Computed values

A (001) slab of YBO<sub>3</sub> (Pnma) was studied in r²SCAN+rVV10, where its specific surface energy equals 1.01 J/m^2.
Within r²SCAN, a (102) slab of GdHfRh<sub>2</sub> (P4/mmm) is found to have a specific surface energy of 1.46 J/m^2.